DFT results

When gaseous TiCl(NMe2)2 (name: chlorobis(dimethylamido)titanium) is calculated with ωB97M-V//ωB97X-D3(BJ) (remark: a ground state's spin is unsure; spin-contaminated), the anion energy change on optimisation from the neutral molecule's geometry is -0.36 eV.

We ran ωB97M-V//ωB97X-D3(BJ) on gaseous HfEt(NMe2)2 (name: bis(dimethylamido)(ethyl)hafnium) (remark: more diffuse functions might bind the anion more) and found that its anion energy change on optimisation from the neutral molecule's geometry is 0.00 eV.

We ran ωB97M-V//ωB97X-D3(BJ) on gaseous Zr(MeCp)Me (name: methyl(methylcyclopentadienyl)zirconium) (remark: a ground state's spin is unsure) and found that its anion energy change on optimisation from the neutral molecule's geometry is -0.04 eV.

When gaseous Te2 (name: ditellurium) is calculated with ωB97M-V//ωB97X-D3(BJ), the anion energy change on optimisation from the neutral molecule's geometry is -0.14 eV.

When gaseous NiCp(OH) (name: (cyclopentadienyl)(hydroxo)nickel) is calculated with ωB97M-V//ωB97X-D3(BJ), the anion energy change on optimisation from the neutral molecule's geometry is -0.32 eV.

When gaseous Pd(acac) (name: (acetylacetonato)palladium) is calculated with ωB97M-V//ωB97X-D3(BJ), the anion energy change on optimisation from the neutral molecule's geometry is -0.36 eV.

When gaseous SnCl2(NMe2) (name: dichloro(dimethylamido)tin) is calculated with ωB97M-V//ωB97X-D3(BJ), the anion energy change on optimisation from the neutral molecule's geometry is -0.61 eV.

We ran ωB97M-V//ωB97X-D3(BJ) on gaseous Rh(C2H4) (name: (ethylene)rhodium) (remark: spin-contaminated) and found that its anion energy change on optimisation from the neutral molecule's geometry is -0.01 eV.